[r2SCAN] zinc-blende BP (space group F-43m), Al_i, q = +3: Al–B distance to the 4 nearest B neighbors = 2.06 angstrom, spring constant along the Al–B axis for each of the 4 nearest B atoms = 8.7 eV/Å², Al–P distance to the 6 nearest P neighbors = 2.39 angstrom, spring constant along the Al–P axis for each of the 6 nearest P atoms = 6.4 eV/Å²